DFT results

When scandium arsenate in Cmcm, #63 is calculated with r2SCAN, the bulk modulus is 87 GPa.